Within DD-PBE0, H_i in a-In-Ga-Mg-O (In:Ga:Mg = 1:1:1) (154-atom sample no. 5) (remark: a learned potential made the glass; not checked against measurements) is found to have a conduction band minimum minus the (+1/-1) transition level from the lowest formation energy over sites in each charge state (only the hydride included for -1) of -0.34 eV and a trap depth below EC of the (+1/-1) level, with the energetically preferred site taken for each charge of -0.02 eV. O_i in a-In-Ga-Zn-O (In:Ga:Zn = 1:1:2) (at a site where it rests at charge 0 as a peroxide ion, with O bonded to Ga at 1.93 Å, Zn at 2.04 Å, and O bonded to Ga at 1.89 Å, Zn at 1.97 Å) was studied in HSE (remark: a learned potential made the glass; not checked against measurements, and a related check on crystals missed; the RPA puts such levels lower in energy; one site in one model; includes a lasting rearrangement of the glass), where its (-2/0) level's depth below the conduction band minimum equals 1.37 eV. Within HSE06 (relaxed in HSE06), oxygen interstitial defect in a-Ga-Zn-O, Ga/Zn = 5/1 (at a site where it rests at charge 0 as a peroxide ion, with O bonded to Ga at 1.92 Å, Ga at 2.02 Å, and O bonded to Zn at 1.99 Å, Ga at 2.05 Å) (remark: a learned potential made the glass; not checked against measurements, and a related check on crystals missed; one site in one model) is found to have a (-1/0) level's depth below the conduction band minimum of 1.84 eV, a (-2/-1) level's depth below the conduction band minimum of 2.01 eV, a (-2/0) level relative to the valence band maximum of 1.49 eV, an acceptor ionization energy (-1/0) of 1.57 eV and a (-2/-1) level relative to the valence band maximum of 1.40 eV. An Au dopant on a Si site (Au_Si) in GeSi3 [P-4m2] (an ordered alloy, on the 2g site with 2 Si + 2 Ge neighbours at a mean 2.38 Å) was studied in DD-RSH-CAM (remark: spin-orbit coupling matters here, and is left out; less sure for a partly filled d or f shell; this method missed its lab check), where its (-1/0) level's depth below the conduction band minimum equals 0.29 eV.